## Sb2TeS5 (Cmcm)
r²SCAN+rVV10 shifted to the HSE06 gap results
RI at 589 nm (along a): 3.40
refractive index for 589 nm light polarised parallel to the b-axis: 3.40
n (E ∥ c, λ = 589 nm): 4.07

## SnZnAc₂O₆ (P2₁/c), 119Sn Mössbauer effect
DFT (r2SCAN) results
chemical isomer shift of tin relative to SnO₂ or CaSnO₃: 0.19 mm/s
Sn quadrupole splitting: -0.08 mm/s
EFG Vzz (Sn): 0.91 ×10²¹ V/m²
EFG asymmetry parameter η at the Sn site: 0.82

## BaCa₆O₁₇As₄ (R3̄m)
DFT (r2SCAN) results
EFG Vzz (Ba): 18.1 ×10²¹ V/m²
EFG asymmetry parameter η at the Ba site: 0.00
modulus of the barium nuclear quadrupole coupling e²Qq/h: 103 MHz
highest ν_NQR(Ba): 51.7 MHz
EFG Vzz (Ca): 2.91 ×10²¹ V/m²
EFG asymmetry parameter η at the Ca site: 0.24

## Y2WO6 (P212121)
DFT (r2SCAN) results
me*: 4.40 mₑ

## Na₂RbCsS₂ (P4mm)
r²SCAN+rVV10 shifted to the HSE06 gap results
long-wavelength limit of the optical refractive index n∞: 1.89
ε_inf: 3.58
real part of the complex refractive index at 589 nm: 1.96
optical birefringence (λ → ∞): 0.021
birefringence at 589 nm: 0.023
νd: 17

## Al₄Pd₄Ba₃ (Cmcm)
DFT (r2SCAN) results
volume per atom: 24.4 Å³ per atom

## Y₆CTe₃S₂ (C2/m)
DFT (r2SCAN) results
ħω_p (intraband, unscreened): 3.26 eV
smallest principal value of unscreened ħω_p: 2.18 eV
energy of the lowest-lying plasmon: 16.45 eV
solar energy absorption of an opaque layer: 60 %
luminous transmittance of a 10 nm thick film: 46 %
width of the energy range where the principal components of Re ε differ in sign: 0.18 eV

## Ag₄Pd₄Mg (I4/mmm)
DFT (r2SCAN) results
ε2^inter(3 eV): 9.5
ε2^inter(5 eV): 4.1

## Rh(NH3)3Cl3 (P21/m)
r²SCAN+rVV10 results
avg. Bader charge (Rh): 1.11 e
avg. Bader charge (N): -1.08 e
avg. Bader charge (H): 0.44 e
avg. Bader charge (Cl): -0.61 e

## SnAu₄Cu (Pmmm)
DFT (r2SCAN) results
width of the energy range where the principal components of Re ε differ in sign: 0.00 eV
mean imaginary part of the interband dielectric function from 800 to 2500 nm: 50

## AgRh₃Zr₈ (P4/mmm)
DFT (r2SCAN) results
bulk modulus K: 131 GPa

## C₄H₁₀TeS₂Br₄ (P1)
r²SCAN+rVV10 results
average Bader volume of C: 9.8 Å³
average Bader volume of H: 6.2 Å³
average Bader volume of Te: 20.4 Å³
average Bader volume of S: 22.1 Å³
average Bader volume of Br: 39.5 Å³

## C₇H₃N₂NaO₆ (P3₁21)
r²SCAN+rVV10 results
me*: 8.90 mₑ

## AuBiO₂ (P6₃/mmc)
DFT (r2SCAN) results
volume per atom: 18.4 Å³ per atom

## C₁₀H₁₀Br₂Cl₄CuN₂ (C2/c)
r²SCAN+rVV10 results
volume per atom: 14.0 Å³ per atom

## Rb₈CmO₆ (P1̄)
r²SCAN+rVV10 results
4p orbital population per Rb atom (occupied states): 5.9
mean energy of the filled rubidium 4p states measured from the valence band edge: -11.46 eV
occupation number n_6d per Cm atom: 1.4
occupied Cm 6d band center relative to the VBM: -2.03 eV
occupation number n_5f per Cm atom: 6.9
occupied Cm 5f band center relative to the VBM: -1.71 eV